Computed values

formula  symmetry  case  functional  result
Ta2MoSi2C5  P3m1  neutral C-on-Mo antisite, 40-atom cell  HISS  electronic density of states near the Fermi level (within about 0.4 eV) 0.254 states/eV per atom
MgZr2Ti  P4/mmm  -  r²SCAN  electronic density of states near the Fermi level (within about 0.4 eV) 0.849 states/eV per atom
SnGe11  C222  neutral Ge vacancy (site 2 of 5), 24-atom cell  LDA  electronic density of states near the Fermi level (within about 0.4 eV) 0.229 states/eV per atom
La6Al2NO  Fm-3m  Pb substituting for Al, 1 in 8  PBEsol  electronic density of states near the Fermi level (within about 0.4 eV) 0.580 states/eV per atom
layered perovskite Sr2RuO4  -  Sc_Sr, 1 in 10  vdW-DF2  electronic density of states near the Fermi level (within about 0.4 eV) 0.495 states/eV per atom
ordered Sr0.5Ca0.5PdP  Pmm2  -  PBEsol  electronic density of states near the Fermi level (within about 0.4 eV) 0.436 states/eV per atom; polycrystalline shear modulus in the Voigt-Reuss-Hill approximation 34.68 GPa; VRH Young's modulus 91.59 GPa; frequency of the highest optical mode at Γ in the computed cell 350.7 cm-1; ν (Hill average) 0.321; longitudinal sound speed in the polycrystalline material 4.908 km s⁻¹
Sn5Se6  C2/m  -  TM  electronic density of states near the Fermi level (within about 0.4 eV) 0.395 states/eV per atom
FeB-type ZrGe  -  Sb_Ge, 1 in 16  LDA  electronic density of states near the Fermi level (within about 0.4 eV) 0.348 states/eV per atom
SrMg5In2  Immm  Al_In, 1 in 6  MS2  electronic density of states near the Fermi level (within about 0.4 eV) 0.383 states/eV per atom
MgYAgCu  F-43m  Va_Ag^×, 32-atom cell  r²SCAN  electronic density of states near the Fermi level (within about 0.4 eV) 0.639 states/eV per atom
LaNi6Cu6  C2/m  Au_Ni (12-fold site), 1 in 12  HSEsol  electronic density of states near the Fermi level (within about 0.4 eV) 0.382 states/eV per atom
BaSbAs2  C2/m  H_i^×, 32-atom cell  r2SCAN+SOC  electronic density of states near the Fermi level (within about 0.4 eV) 0.235 states/eV per atom